- 3C-SiC, Ru atom occupying a Si lattice site (Ru<sub>Si</sub>), neutral, 1e20 defects/cm³, 300 K, relaxation-time approximation: HSE06 (partly with r2SCAN force constants) + T-matrix and Boltzmann transport (remark: the same calculation in r2SCAN missed its lab check; may not be converged in the phonon mesh; from a small supercell, whose images affect the defect strongly) frequency below which phonons carry 50% of the heat 2.7 THz, cutoff phonon mean free path for 50% accumulation of κ<sub>lat</sub> 700 nm